Compound & Symmetry & Functional & Result \\
\hline
AgLa$_3$Ni & C2/m, monoclinic & r2SCAN & DOS at E$_F$ 0.81 per eV per atom \\
ClI$_4$Pa & I4/m, tetragonal & r2SCAN+rVV10 & ΔE(VB1–VB2) 0.36 eV \\
AgF$_8$LiZn$_2$ & Cmmm, orthorhombic & r2SCAN shifted to the HSE06 gap & theoretical onset–gap separation (E$_{onset}$ − E$_{gap}$) 0.67 eV; photon energy at which the direct absorption coefficient reaches 10 μm⁻¹ 3.22 eV; 589 nm absorption coefficient due to k-conserving transitions 0.35 per μm; maximum theoretical PV efficiency for a 0.5-micrometer-thick absorber (direct absorption only) 12.9 % \\
CuF$_4$Zn & I$\bar{4}$, tetragonal & r2SCAN & effective DOS N$_v$ (T = 300 K) 8e+20 cm⁻³; E(VB) − E(VB−1) in the spin channel of the valence-band maximum 0.63 eV; absolute energy difference between the majority- and minority-spin VBMs 0.27 eV \\